Computed values

crystal	symmetry	system	functional	remark	result
diamond cubic Si	Fd-3m	As–As complex (As_{Si}–As_{Si}), most stable geometry for each charge state	DFT-HSE06	the pair may not be bound	relaxation volume ΔV_rel of the +1 charge state, Fermi energy at the valence band edge 6.2 Å^3; relaxation volume ΔV_rel of the +1 charge state, Fermi energy at the conduction band edge 3.4 Å^3; biaxial strain coefficient of the formation energy ((001) plane, tensile strain positive) in charge state +1, Fermi energy at the valence-band maximum -48 meV/%; rate of change of the formation energy with uniaxial-stress tensile strain along [110], q = +1, Fermi energy at the valence band edge, lowest value over orientations -54 meV/%; max ∂E_form/∂ε for [110] uniaxial stress, tension positive, maximum taken over orientations, charge state q = +1, εF = VBM 9 meV/%
α-cristobalite SiO2(101) with 4.9 single silanols per nm²	-	loss peak (mostly the O-H stretch of weakly hydrogen-bonded OH bonded to Si) in the infrared difference spectrum (after less before, reacting groups only, field normal to the surface, 20 cm-1 line width) of the step O-H* + HfCl4 → O-HfCl3* + HCl, 1.6 nm² cell	r²SCAN+rVV10	such values missed their lab check in r2SCAN+rVV10; the product may have lower forms	vibrational frequency in the harmonic approximation 3696 cm^-1
Cl* on clean GaP(110)	-	adsorbate density 0.80 nm^-2	HSE06-D3//r²SCAN+rVV10	the same calculation in r2SCAN+rVV10 missed its lab check	binding energy to the surface (negative if bound) -2.51 eV; binding energy relative to ½ Cl2 (negative = more stable than ½ Cl2) -1.20 eV
a-Ga-Zn-O (cation ratio Ga:Zn = 1:2)	-	Zn atom (neighbours O at 1.96, 1.98, 1.99 and 2.20 Å; nearest metal Zn at 2.87 Å; 1.9 Å from the defect) at an O vacancy (charge +1; the missing O was bonded to 1 Ga and 2 Zn; nearest metals Ga at 1.7 Å, Zn at 1.9 Å, Zn at 2.3 Å, Ga at 3.0 Å and Ga at 3.5 Å)	LAK on r²SCAN geometries	a learned potential made the glass; this form is never the stable one in HSE06	s-orbital spin population in the atom's PAW sphere 0.019 electrons; atomic p spin population (PAW sphere) 0.026 electrons; on-site d spin population (PAW sphere) 0.013 electrons
Al2O3	R-3c	corundum lattice, stretched along [2-1-10] with full lateral and shear relaxation	DFT-r2SCAN	-	elastic modulus E in the small-strain limit 434 GPa
gas-phase reaction WF5Cl → WF5 + Cl	-	-	ωB97M-V//PBE0-D3(BJ)	-	BDE at 298 K 305.8 kJ/mol; Gibbs free energy change of the reaction at 298 K and 1 bar 258 kJ/mol; Gibbs free energy change of the reaction at 500 K and 1 bar 226 kJ/mol; Gibbs free energy change of the reaction at 700 K and 1 bar 195 kJ/mol
amorphous mixed oxide of indium, gallium and zinc in the atomic proportions 5:1:3	-	Zn atom (bonded to 4 O at 1.92 to 2.17 Å), defect-free quenched configuration #4	LAK on r²SCAN geometries	such values missed their lab check; a learned potential made the glass	electric quadrupole interaction constant C_Q(⁶⁷Zn) 21.8 MHz
Co monomer on Ta(110) with a quarter of the first-layer atoms replaced by Al	-	-	r²SCAN+rVV10	the added element's arrangement is assumed	energy change on exchange with a top-layer atom -0.297 eV
amorphous InGaZnO4 quenched at 3 K/ps	-	Zn atom (bonded to 4 O; 3.30 Å from the defect) at an O vacancy holding one H (charge -1; as H on metal; the missing O was bonded to 2 Ga and 2 Zn; nearest metals Zn at 1.3 Å, Zn at 1.6 Å, Ga at 2.3 Å, In at 2.8 Å and Ga at 3.2 Å)	HSE06 on r²SCAN geometries	such values missed their lab check; a learned potential made the glass; it may ionize in a larger cell; metals trap two of the electrons, and in HSE06 such forms are almost never as stable as charge +1	electric quadrupole interaction constant C_Q(⁶⁷Zn) -14.9 MHz
amorphous mixed oxide of indium, gallium and zinc in the atomic proportions 2:1:2	-	Zn atom (bonded to 4 O; 3.69 Å from the defect) at an O vacancy (charge 0; the missing O was bonded to 1 In, 1 Ga and 1 Zn; nearest metals Ga at 1.5 Å, Zn at 1.6 Å, In at 2.2 Å, Zn at 3.3 Å and Zn at 3.4 Å)	DFT-r2SCAN	not checked against measurements; a learned potential made the glass; with the core hole its sign may differ	initial-state contribution to the Zn 1s binding energy shift from the average over Zn atoms in the defect-free film 0.31 eV; defect-induced initial-state shift in the Zn 1s binding energy of the same atom -0.02 eV
bare NiAl(110)	-	Hf atom (bonded to 4 Cl, and to Ni of the surface) of intact adsorbed HfCl4, coverage 1.08 per nm²	r²SCAN ΔSCF on r²SCAN+rVV10 geometries	not checked against measurements; less sure for a transition metal in a compound	hafnium 4f7/2 core-electron binding energy shift (ΔCEBE) from Hf bonded to 4 Cl in gaseous HfCl4, after addition of the work function of the surface without adsorbate -3.44 eV; initial-state contribution to ΔCEBE(Hf 4f7/2) w.r.t. Hf bonded to 4 Cl in an isolated HfCl4 molecule, with the work function φ of the adsorbate-free slab added -0.48 eV; Hf 4f7/2 binding-energy shift due to final-state effects, relative to hafnium bonded to 4 chlorine atoms in gaseous HfCl4, after adding the work function of the surface without adsorbates -2.96 eV
RhSi	P213	Rh-site vacancy (V_{Rh})	DFT-r2SCAN	-	point-defect relaxation volume from a 216-site supercell calculation -3.3 Å^3; d_min(vacancy–Si) 2.41 Å
gas-phase reaction RhBr → Rh + Br	-	-	a collision-limit estimate on PBE0-D3(BJ)	not checked against measurements; spin-orbit coupling is treated only roughly; a ground state's spin is unsure	log10(k∞,max/s⁻¹) at 200 °C -21.9; log10(k∞,max/s⁻¹) at 300 °C -15.5; log10(k∞,max/s⁻¹) at 400 °C -11.1
an O vacancy near the interface of amorphous HfO2 on monolayer MoS2	-	4.2 Å into the amorphous HfO2 from interface 1, at a site bonded to 3 Hf	HSE06+D3(BJ)	one site in one model; this method missed its lab check	one third of the trace of the 177Hf hyperfine tensor A, atom with the most spin, charge state +1 184.5 MHz
clean tungsten (110) versus OH-terminated amorphous SiO2 (4.1 OH/nm²)	-	initial uptake of triisobutylaluminium with no inhibitor, precursor partial pressure 10 Pa	transition-state theory on rev-vdW-DF2//r²SCAN+rVV10 (no better than guessing on published processes)	this method missed its lab check on sticking probabilities; first steps on ideal surfaces, not a film's selectivity; one patch of a glass that a learned potential made; the slab has a lower form; this approach missed its lab check on selectivity; uptake on W(110) may be too high	log10 of the W(110)/SiO2 uptake rate ratio at 150 °C 0.0; log10 of the W(110)/SiO2 uptake rate ratio at 250 °C 0.0; log10 of the W(110)/SiO2 uptake rate ratio at 350 °C 0.4
aqueous cleavage of the Si-Si bond of Si(OSiH3)3-SiH3 (a cluster model of silicon under its native oxide) by HF	-	associative attack at 1 molar etchant, with 3 more water molecules included explicitly	LC-ωPBE-D3(BJ)/SMD//B3LYP-D4	this method missed its lab check	reactant-complex free energy at 25 °C, referenced to the free reactants 33.7 kJ/mol; Gibbs activation energy ΔG‡ of TS1 measured from the separate reactants (2 H transfers with formation of the Si-F bond, 25 °C) 62.0 kJ/mol; ΔG for forming the first intermediate, an adduct, from the separate reactants at 25 °C 56.4 kJ/mol; ΔG‡ of TS2 (Si–Si scission, 25 °C) measured from the separated reactants 115.4 kJ/mol; second-intermediate free energy referenced to the free reactants (bond broken, entering group bonded to the centre, 25 °C) 102.5 kJ/mol; Gibbs energy ΔG of transition state 3 (hydrogen transfer step) with respect to infinitely separated reactants at 25 °C 102.4 kJ/mol
gaseous RuF2(OH)	-	name: difluoro(hydroxo)ruthenium	ωB97M-V//ωB97X-D3(BJ)	not checked against measurements; a ground state's spin is unsure	EA_adiab 2.42 eV
vitreous Si2N2O	-	reaction Si-N + HF → Si-F + H-N of one molecule with one Si-N bond, minimum from a search over such bonds	PBE0-D3(BJ) on r²SCAN+rVV10 geometries	barely checked against measurements; a learned potential made the glass; probably about 0.2 eV too low, to judge by coupled cluster on molecules; the molecule may have easier ways to react; the attacked bond doesn't fully break	energy of the transition state with respect to the separated reactants (free molecule and glass) 0.10 eV
ZnCl on the (0001) surface of cobalt	-	-	RPBE//rev-vdW-DF2	the same calculation in rev-vdW-DF2 missed its lab check	E_form (ref. Zn(s), HCl(g), H2(g)) -1.38 eV
the gas-phase reaction ScCl2(OMe) → ScCl2 + OMe	-	-	r²SCAN-D4//PBE0-D3(BJ)	not checked against measurements	BDE at 298 K 471.4 kJ/mol
HfCp2Me2 adsorbed on bare Ru(0001)	-	non-dissociative adsorption, θ = 0.99 nm⁻²	r²SCAN+rVV10	at best metastable, as a reacted form is lower in r2SCAN+rVV10	shortest bond from adsorbate C to surface Ru 2.18 Å; largest change in d(Hf–C) from the free to the adsorbed molecule 0.077 Å; largest C-C bond length change upon adsorption 0.068 Å
dissociation of ZrF(NH2)⁻ into Zr(NH2)⁻ and F in the gas phase	-	-	ωB97M-V//ωB97X-D3(BJ)	not checked against measurements	0 K dissociation energy 6.99 eV
OH⁻-induced splitting of the Si–N bond of the water-solvated silicon nitride cluster Si(OH)3-N(SiH3)2	-	associative attack at 1 molar etchant, with 3 more water molecules included explicitly	LC-ωPBE-D3(BJ)/SMD//B3LYP-D4	this method missed its lab check	reactant-complex free energy at 25 °C, referenced to the free reactants -13.9 kJ/mol; ΔG at 25 °C from the separated reactants to the first transition state (Si–O bond formation with hydrogen transfer) 51.5 kJ/mol; ΔG(INT) vs. separated reactants (adduct, 25 °C) 22.2 kJ/mol; relative Gibbs energy of TS2 (Si-N cleavage and H transfer, 25 °C, separated reactants = 0) 64.6 kJ/mol; Gibbs free energy change from the separated reactants to the product complex at 25 °C -28.8 kJ/mol
aqueous conversion of [Fe(NH3)2(H2O)4]²⁺ (octahedral, quintet) to [Fe(NH3)2(H2O)3]²⁺ (trigonal bipyramidal, quintet)	-	mass-balanced with liquid-phase water	LC-ωPBE-D3(BJ)/SMD//B3LYP-D4 with no outer waters	not checked against measurements	standard-state Gibbs free energy change (25 °C) 2.1 kJ/mol